ZnFe<sub>3</sub>La<sub>2</sub>Sb<sub>4</sub> in P-4m2, No. 115; SOGGA; mean atomic volume: 20 Å^3/atom
EuSe<sub>2</sub> in P4/nmm, No. 129, in the LaSe<sub>2</sub> lattice; r²SCAN; DOS within ~0.2 eV of E<sub>F</sub>: 1.293 states/eV per atom; spin polarisation near the Fermi level: 84.23 %; largest atomic spin magnetic moment: 6.281 Bohr magnetons
GaNi<sub>2</sub>Co in P4/mmm, No. 123; r²SCAN; DOS within ~0.2 eV of E<sub>F</sub>: 0.586 states/eV per atom; mean Fermi velocity ⟨v<sub>F</sub>⟩: 2.855 10⁵ m/s; spin polarisation near the Fermi level: -62.61 %; largest atomic spin magnetic moment: 1.790 Bohr magnetons
Ce2 In8 Pd1 in P4/mmm, under 2 GPa pressure; GGA-PBEsol; volumetric strain: -2.592 %